Compound  Symmetry  Case  Method  Remark  Result
Sr₂CrO₄Cl  Pbcm, no. 57  V_O⁰ defect (site 2 of 2), 32-atom supercell  DFT-HSE06  -  calculated ε(lowest unoccupied) − ε(highest occupied) 1.615 eV; total magnetization of the cell 6 μ_B; largest single-site spin moment (m_max) 1.988 μ_B
Co₄GeSi₃  R3, no. 146  V_Ge⁰ defect, 32-atom supercell  TPSS  -  calculated ε(lowest unoccupied) − ε(highest occupied) 0.000 eV
β-Ge₃N₄  -  Al_Ge defect, on 1 of 12 sublattice sites  PBEsol+D3(BJ)  -  calculated ε(lowest unoccupied) − ε(highest occupied) 0.000 eV
YSc₂N₃  P4/mmm, no. 123  Y_Sc⁰ defect (site 2 of 3), 48-atom supercell  DFT-PBEsol  -  calculated ε(lowest unoccupied) − ε(highest occupied) 0.000 eV
SiGe  Cc, no. 9  -  GFN1-xTB (tight binding)  -  calculated ε(lowest unoccupied) − ε(highest occupied) 0.117 eV
ZnSnS₃  R3c, no. 161  Zn_Sn⁰ defect, 30-atom supercell  DFT-HSE06  -  calculated ε(lowest unoccupied) − ε(highest occupied) 0.000 eV
In₃Al₂P₂As₃  Cm, no. 8  V_As⁰ defect (site 2 of 3), 30-atom supercell  DFT (LDA)  -  calculated ε(lowest unoccupied) − ε(highest occupied) 0.000 eV
GeSi₅  P3m1, no. 156  V_Si⁰ defect (site 7 of 10), 36-atom supercell  PBE0  doubtful: the moment doesn't fit the electron count, so bands are partly filled on this k-mesh  calculated ε(lowest unoccupied) − ε(highest occupied) 0.000 eV; total magnetization of the cell 2.5 μ_B; largest single-site spin moment (m_max) 0.171 μ_B
In₅AlPAs₅  P1, no. 1  P_In⁰ defect (site 3 of 5), 24-atom supercell  PBEsol+D3  -  calculated ε(lowest unoccupied) − ε(highest occupied) 0.000 eV
In₅NP₂As₂  Cm, no. 8  -  DFT-HSE06  doubtful: the step to a band edge, which was taken from another method's bands, may not hold here  calculated ε(lowest unoccupied) − ε(highest occupied) 0.000 eV
GaGe₈Si₃  P1, no. 1  two widely spaced dopants  DFT-PBE  -  calculated ε(lowest unoccupied) − ε(highest occupied) 0.000 eV
Hf3TiS4Se4  P3m1  -  PBE+D3(BJ)  -  calculated ε(lowest unoccupied) − ε(highest occupied) 0.134 eV